Calculated properties

[PBEsol ΔSCF on HSE06 geometries] amorphous Al2O3 on amorphous In3GaZn2O8, O atom (bonded to 3 Al at 1.77 to 2.09 Å; 0.4 Å into the amorphous Al2O3 from the interface) in a stack (remark: atoms' shifts narrowly missed their lab check; one small model of the interface; includes this model's interface dipole): O 1s CLS vs. mean BE inside a-In3GaZn2O8 = 0.85 eV, O 1s XPS shift (initial-state part, referenced to the average peak position inside the amorphous In3GaZn2O8 film) = -0.26 eV, final-state screening component of the O 1s XPS shift from the mean line in the bulk-like region of the amorphous In3GaZn2O8 = 1.11 eV
[transition-state theory on rev-vdW-DF2//r2SCAN+rVV10] Si(100) (2×1) reconstructed surface with every dimer atom capped by one H, reaction Si3H8 → SiH(SiH3)2* + H* (opening one of the surface's Si-Si bonds), 1.18 nm² cell, gas at 10 Pa (remark: this method missed its lab check on sticking probabilities; with estimated vibrations): log10 of the first-order rate constant for reaction of the adsorbed species, in s⁻¹, at 250 °C = -7.3